Calculated properties

Task: estimate the hybrid DFT (HSE06) result for CoSeCl (C2/m).
Answer: calculated band gap 2.15 eV

Task: estimate the DFT (LDA) result for Ni3Pt (P63/mmc).
Answer: calculated band gap 0.00 eV

Q: What does DFT (r2SCAN) give for LaYAl2O6 (P-3m1)?
A: The calculated smallest direct gap is 4.401 eV.

Q: What does hybrid DFT (HSE06) give for MnPdS2 (R-3m)?
A: The calculated band gap is 0.00 eV.

Task: estimate the EAM (force field) result for Fe3Ni (Cmmm).
Answer: volume 11.7 Å³ per atom

Q: What does PBE0 give for Ag2CdSiSe4 (I-42m)?
A: The volume is 25.8 Å³ per atom.

Task: estimate the PET-OMAD-S (machine-learned potential) result for In6AlP7 (R3m).
Answer: elastic constant C44 27.59 GPa, Poisson's ratio (Hill average) 0.294, Vickers hardness (empirical estimate) 4.798 GPa, longitudinal speed of sound in a polycrystal 4.924 km/s, transverse speed of sound in a polycrystal 2.661 km/s and elastic Debye temperature 303.8 K

Q: What does HSE06+BSE give for CaZrTi2O7 (C2)?
A: The binding energy of the lowest direct exciton is 1.091 eV, the energy of the lowest bright exciton is 4.510 eV and the refractive index at 589 nm with excitons is 2.156.